Q: What does LDA give for a (10-11) thin film of Co2PdNi2 (about 9 Å thick (on the ordered crystal's own axes))?
A: The total magnetic moment per atom is 0.99 μB per atom.